First-principles data

| formula | space group | case | method | remark | result |
|---|---|---|---|---|---|
| tetragonal yttrium dicarbide | I4/mmm | tungsten atom occupying an yttrium lattice site (W_{Y}), 1 out of 16 | HSE06 hybrid DFT | - | density of states within about 0.4 eV of the Fermi level 0.208 states/eV per atom |
| (100) orthorhombic Ni3Cu2Ga surface | Cmmm | d_slab = 3.7 Å | HSE06 hybrid DFT | - | work function 4.7 eV |
| In2GaBP4 | Pmm2 | - | r2SCAN+D3(BJ) | - | calculated band gap 0.7 eV |
| triclinic Y4Ni2InSn4 | P-1 | neutral yttrium vacancy (V_{Y}) (16-fold site), 33-atom host supercell, chemical potentials taken from the elemental phases | vdW-DF-cx | doubtful: it includes the strain energy of another functional's geometry | formation energy 3.4 eV |
| (100) orthorhombic TiCu2 surface | Cmcm | d_slab = 11.8 Å | WC | doubtful: it includes the strain energy of another functional's geometry | surface energy 2.6 J/m² |
| rhombohedral ordered Ge0.8125Si0.1875 | R3m | lead atom occupying a germanium lattice site (Pb_{Ge}) (site 9 of 13), 1 out of 39 | GGA-PBEsol | doubtful: it relaxed to a cell whose proportions differ from the given one's by over 8% | substitution energy 1.0 eV |
| monoclinic SbSe2 | C2/m | - | PET-OMat-S+D3(BJ) (machine-learned potential) | - | volume 26 Å³ per atom |
| tetragonal PdAu2In | P4/mmm | platinum atom occupying a gold lattice site (Pt_{Au}), 1 out of 16 | HSE06 hybrid DFT | - | density of states within about 0.4 eV of the Fermi level 0.330 states/eV per atom |
| monoclinic InGa2Te2Se | Cm | - | rev-vdW-DF2 | - | mean electron effective mass 0.16 electron masses |
| trigonal Pb3TiSn2O9 | P3m1 | neutral tin vacancy (V_{Sn}) (site 1 of 2), calculated in a cell of 30 atoms | MS1 | doubtful: the moment doesn't fit the electron count, so bands are partly filled on this k-mesh | net spin moment of the cell 2.558 μB; largest spin moment on one atom 0.696 μB |
| tetragonal HfCrAl6 | P4/mmm | nickel atom occupying a chromium lattice site (Ni_{Cr}), 1 out of 4 | r2SCAN meta-GGA | - | lattice constant a 3.878 Å; lattice constant c 8.342 Å; mean distance from the doped site to its 12 nearest neighbours 2.762 Å; change in volume per atom -1.123 % |
| tetragonal HfTi2NbN4 | P4mm | neutral antisite titanium on the niobium sublattice (Ti_{Nb}), 32-atom host supercell, chemical potentials taken from the elemental phases | PET-OMat-S (machine-learned potential) | - | formation energy -1.8 eV |
| KLiS | P4/nmm | (100) surface, 17.1 Å film | r2SCAN meta-GGA | - | electron affinity 1.2 eV |
| Ag8Cu | R-3 | - | r2SCAN meta-GGA | - | density of states within about 0.2 eV of the Fermi level 0.271 states/eV per atom |
| monoclinic ordered Ba0.5Sr0.5IrRh2In4 | P2/m | - | HSE06 hybrid DFT | - | formation energy -0.5 eV per atom |
| MgSc3Zn | Cmcm | (001) surface, 9.4 Å film | r2SCAN meta-GGA | - | surface energy 1.1 J/m² |
| CmAs | - | (001)-oriented film, thickness ≈ 12 Å, Sn substituted for the outermost Cm | GGA-PBEsol | - | work function 5.0 eV |
| (010) orthorhombic TiV2WN2 surface | Imm2 | d_slab = 4.2 Å | r2SCAN+SOC | - | density of states within about 0.2 eV of the Fermi level 0.472 states/eV per atom |
| AsO2 | - | Se substituting for O (site 1 of 3) in a sheet, 1 in 16 | HSEsol | doubtful | electron affinity 3.9 eV |
| hexagonal dichromium nitride | - | titanium atom occupying a chromium lattice site (Ti_{Cr}), 1 out of 18 | GGA-PBEsol | - | density of states within about 0.4 eV of the Fermi level 1.023 states/eV per atom |
| monoclinic Ga3SiCPN2 | Pm | - | GGA-PBEsol | - | hole mass (harmonic mean over directions) 0.377 m_e; shear modulus (Hill average) 92.10 GPa; Young's modulus (Hill average) 230.0 GPa; highest zone-centre vibration of the computed cell 684.9 cm⁻¹; energy of mixing from Ga3SiCN3 and Ga3SiCP3 in the Pm structure 140.0 meV/atom; Poisson's ratio (Hill average) 0.249 |
| rhombohedral MgAg3Ga3 | R-3 | neutral native magnesium interstitial (Mg_{i}), 28-atom host supercell, chemical potentials taken from the elemental phases | MACE-MPA-0 (machine-learned potential) | - | formation energy -0.8 eV |
| monoclinic In2Ga5P7 | Cm | hafnium atom occupying an indium lattice site (Hf_{In}) (site 2 of 2), 1 out of 4 | DFT-LDA | doubtful | net spin moment of the cell 0.157 μB; largest spin moment on one atom 0.051 μB |
| tetragonal La2ScRh4P3 | P-4m2 | neutral antisite scandium on the rhodium sublattice (Sc_{Rh}) (site 1 of 3), calculated in a cell of 30 atoms | r2SCAN meta-GGA | - | density of states within about 0.4 eV of the Fermi level 0.510 states/eV per atom |
| orthorhombic Cs2PtCl2Br2 | Pmm2 | oxygen atom occupying a bromine lattice site (O_{Br}), 1 out of 8 | r2SCAN+D3(BJ) | - | net spin moment of the cell 1 μB; largest spin moment on one atom 0.537 μB |
| Ni4CuAg2 | Cmcm | - | r2SCAN meta-GGA | - | density of states within about 0.4 eV of the Fermi level 0.860 states/eV per atom; spin polarisation near the Fermi level -66.49 %; largest spin moment on one atom 0.738 μB; energy of mixing from Ni4Cu3 and Ni4Ag3 in the I4/mmm structure 40.73 meV/atom |
| EuH2 | Pnma | (010) surface, 7.3 Å film | mBEEF | doubtful: it includes the strain energy of another functional's geometry | surface energy 0.6 J/m² |
| Hg3S2Se | Cmc21 | - | HSE06 hybrid DFT | - | calculated band gap 0.3 eV |
| GaAlSeS | P-3m1 | - | MACE-MPA-0+D3(BJ) (machine-learned potential) | - | lowest optical phonon at the zone centre (negative if imaginary) 26.10 cm⁻¹ |
| tetragonal CaLaCo4Ge4 | P4/mmm | - | GGA-PBEsol | - | bulk modulus 116 GPa |
| tetragonal Fe3Ni4Al | I4/mmm | - | GGA-PBEsol | - | volume 11 Å³ per atom |
| rhombohedral CrTi2ZrN4 | R3m | - | BLYP | - | density of states within about 0.2 eV of the Fermi level 0.334 states/eV per atom; spin polarisation near the Fermi level -19.98 %; largest spin moment on one atom 2.088 μB |